Calculated properties

Task: estimate the rev-vdW-DF2 result for the reaction ScCp2Cl* → ScCpCl* + (Cp)* on Al/Sc-terminated Al3Sc(111) precovered with 3.4 CH3CH(CH2)CH3 per nm² (2.03 nm² cell) (remark: DFT didn't follow the whole path).
Answer: Sc-C distance in the transition state (breaking bond) 3.31 Å, magnitude of the transition state's imaginary frequency (rigid slab) 51 cm-1, net Bader charge on the adsorbate in the transition state -0.49 e and zero-point correction to the forward barrier -0.01 eV